Computed values

orthorhombic CaIn2O4 in Cmcm, phosphorus-for-oxygen substitution (PO) (next to 2 Ca and 3 In), 1 of 16 replaced | SOGGA11 | total magnetic moment per cell: 0.998 μ_B | largest atomic spin magnetic moment: 0.255 μ_B
Ta2NbSbO10 in Pm | LAK (remark: doubtful) | m_h* (harmonic average over directions): 4.862 m_e
scheelite-type O4ScV, nickel-for-vanadium substitution (Ni_V), 1 of 4 replaced | r2SCAN+rVV10 (remark: doubtful: this method may have relaxed the cell to another structure than the given one) | largest atomic spin magnetic moment: 1.337 μ_B
V2Rh3 in Immm, (010) surface, 7.1 Å film | HISS | average DOS within approximately ±0.2 eV of the Fermi level: 0.492 states/eV per atom
monoclinic Pt6Rh2Ru in C2/m, neutral ruthenium vacancy (VRu), 36-atom simulation cell, with respect to the elemental phases | HSE (remark: doubtful: it includes the strain energy of another functional's geometry) | formation energy E_f: 0.67 eV
Mg2SiO4 in P-3m1, Se substituting for Si, 1 in 6 | AM05 (remark: doubtful: it includes the strain energy of another functional's geometry) | substitution energy: 7.65 eV
trigonal Si2Ti in P3212, iridium-for-titanium substitution (IrTi), 1 of 9 replaced | r2SCAN+SOC | average DOS within approximately ±0.4 eV of the Fermi level: 0.337 states/eV per atom
TiTaNi2AlSi3 in Pmm2 | MACE-MPA-0 (machine-learned potential) | mean atomic volume: 13.6 Å3/atom
monoclinic S2Zr(100) in P21/m, 4.8 Å slab | HSE | mean nearest-neighbour distance: 2.523 angstrom | film thickness t from the outermost nuclear positions: 2.727 angstrom | shortest interatomic distance d_min: 2.523 angstrom
tetragonal ordered PdPtSi0.75Ge0.25 in I4mm | GGA-PBEsol | density ρ: 12.59 g cm⁻³ | mean nearest-neighbour distance: 2.359 angstrom | lattice parameter a: 5.364 angstrom | unit cell dimension c: 12.50 angstrom | average distance d_avg from Ge to the 9 nearest atoms: 2.621 angstrom | average distance d_avg from Si to the 9 nearest atoms: 2.587 angstrom
BaIrRhB2 in I-4m2, P substituting for B, 1 in 10 | HSE | average DOS within approximately ±0.4 eV of the Fermi level: 0.202 states/eV per atom
rhombohedral Co9LaMg2 in R-3m | r²SCAN (remark: doubtful: it includes the strain energy of another functional's geometry) | ΔE_f: 0.02 eV per atom